Formula; System; Method; Remark; Quadrupole coupling C_Q of ¹⁷O [MHz]
a-InGaZnO₄ model prepared by cooling at 3 K/ps; "O atom (bonded to 3 Ga; 3.56 Å from the defect) at an O vacancy holding one H (charge -1; as H on metal; the missing O was bonded to 1 In, 1 Ga and 2 Zn; nearest metals Ga at 1.2 Å, Ga at 1.7 Å, Ga at 2.8 Å, Zn at 3.0 Å and In at 3.3 Å)"; LAK on r2SCAN geometries; "such values missed their lab check; a learned potential made the glass; it may ionize in a larger cell; metals trap two of the electrons, and in HSE06 such forms are almost never as stable as charge +1"; 3.38